First-principles data

SiCl₄ adsorbed on fluorinated bixbyite In₂O₃(111) with 3.4 bridging F per nm² (undissociated, 0.56 molecules/nm²) was studied in r2SCAN+rVV10 (remark: at best metastable, as a reacted form is lower in r2SCAN+rVV10; a bond of the surface opens), where its shortest Cl(adsorbate)-In(surface) bond length equals 2.75 angstrom, its shortest Si(adsorbate)-F(surface) bond length equals 1.64 angstrom and its largest Δr(Si–Cl) upon adsorption equals 0.335 angstrom.